{"compound": "VWRhPt", "space_group": "Pmmm", "method": "GGA-PBEsol", "DOS near EF (about ±0.2 eV) [states/eV per atom]": 0.542, "mean Fermi velocity ⟨vF⟩ [10⁵ m/s]": 5.853}